- 4H-SiC, defect pair of titanium substituting for silicon and a vacancy on the carbon sublattice (TiSi–VC), most stable geometry for each charge state: HSE06 (remark: not checked against measurements) variation in defect formation energy with Fermi level at the top of the valence band, charge state +2, isotropic volume change of -1.5% 27 meV, variation in defect formation energy with Fermi level at the top of the valence band, charge state +2, isotropic volume change of +1.5% -36 meV, change in defect formation energy at -2% biaxial strain in the (001) plane for charge state +2, with the Fermi level at the VBM 278 meV, change in defect formation energy at +2% biaxial strain in the (001) plane for charge state +2, with the Fermi level at the VBM -58 meV, change in defect formation energy at -1% strain under uniaxial stress along [100] for charge state +2, most favorable orientation, Fermi level at the VBM 119 meV, change in defect formation energy at +1% strain under uniaxial stress along [100] for charge state +2, most favorable orientation, Fermi level at the VBM 11 meV